[r2SCAN+rVV10] Sr3Ge2N2 [P21/m]: bulk modulus = 57 GPa
[r²SCAN] ScAsS [P3m1]: bulk modulus = 27 GPa
[r2SCAN+rVV10] RhCdBi [F-43m]: bulk modulus = 101 GPa
[r²SCAN] Fe2Ga3N5 [Cmc21]: bulk modulus = 188 GPa
[r2SCAN+rVV10] NH4H2PO4 [P212121]: bulk modulus = 28 GPa [measured: NH4H2PO4 (tetragonal, I-42d): bulk modulus = 27.6 GPa (single crystal, 293 K, Reuss value from single-crystal elastic constants)]
[r²SCAN] CaY6O6N2 [Fm-3m]: bulk modulus = 150 GPa
[r2SCAN+rVV10] Ag3Al5Se9 [P21/c]: bulk modulus = 42 GPa
[r2SCAN+U] LiTiMoO4 [P4122]: bulk modulus = 109 GPa